Calculations on Ni$_2$GaSb (Cmcm) with r²SCAN yield a bulk elastic modulus of 133 GPa.
Calculations on Y$_2$Ru$_3$Ga (R$\bar{3}$m) with r²SCAN yield a bulk elastic modulus of 145 GPa.
Calculations on Ag$_6$Ge$_2$SiS$_9$ (Cc) with r²SCAN+rVV10 yield a bulk elastic modulus of 44 GPa.
With r²SCAN+U+rVV10, we obtain for CuNO$_3$ (R$\bar{3}$c) a bulk elastic modulus of 73 GPa.
With r²SCAN, we obtain for Th$_3$ZrNi$_4$ (Pmm2) a bulk elastic modulus of 95 GPa.
With r²SCAN, we obtain for BaSrCaH$_4$Br$_2$ (P4/nmm) a bulk elastic modulus of 34 GPa.
With r²SCAN, we obtain for Na$_4$Mg$_2$SiAs$_4$ (I$\bar{4}$2m) a bulk elastic modulus of 32 GPa.
With r²SCAN+rVV10, we obtain for TlIn$_4$Al$_5$F$_{30}$ (P$\bar{1}$) a bulk elastic modulus of 40 GPa.